When a Sb atom occupying a Ge lattice site in LiAlGe (space group F-43m) (1 in 16) is calculated with r²SCAN, the DOS within ~0.4 eV of EF is 0.091 states/eV per atom.
We ran GGA-PBE on a Ta atom occupying a Nb lattice site in NbNiAl2 (space group I-4m2) (20% Ta) and found that its DOS within ~0.4 eV of EF is 0.784 states/eV per atom.
We ran r²SCAN on Ge substituting for Si in Ti5Si3 (space group P63/mcm) (16.7% Ge) and found that its DOS within ~0.4 eV of EF is 0.639 states/eV per atom.
When neutral antisite Pd on the Ga sublattice (9-fold site) in PdGa5 (space group I4/mcm) (48-atom cell) is calculated with r²SCAN, the DOS within ~0.4 eV of EF is 0.269 states/eV per atom.
We ran GGA-PBEsol on a two-dimensional (2D) nanosheet of TaS2 (remark: doubtful) and found that its DOS within ~0.4 eV of EF is 0.599 states/eV per atom.
We ran GGA-PBE on Sn4Cu3Au (space group P-3m1) and found that its DOS within ~0.4 eV of EF is 0.364 states/eV per atom.
When the neutral C vacancy (4-fold site) in NbSiC2 (space group P63mc) (32-atom cell) is calculated with GGA-PBEsol, the DOS within ~0.4 eV of EF is 0.346 states/eV per atom.
When a Pd atom occupying an Au lattice site (site 2 of 3) in Au5CuSn6 (space group P-3m1) (6.67% Pd) is calculated with GGA-PBE, the DOS within ~0.4 eV of EF is 0.351 states/eV per atom.
We ran GGA-PBE on B2 IrAl (space group Pm-3m) (remark: doubtful) and found that its DOS within ~0.4 eV of EF is 0.253 states/eV per atom.
When ZrB2 (space group Cmmm) is calculated with GGA-PBE, the DOS within ~0.4 eV of EF is 0.097 states/eV per atom.
We ran LAK on Mg5Hg3 (space group P63/mcm) and found that its DOS within ~0.4 eV of EF is 0.275 states/eV per atom.
When a two-dimensional (2D) nanosheet of Nb4S4TeSe3 is calculated with GGA-PBE, the DOS within ~0.4 eV of EF is 0.672 states/eV per atom.